Nb2CP (P63/mmc)
functional: DFT (PBEsol)
cell volume per atom: 13.3 Å³/atom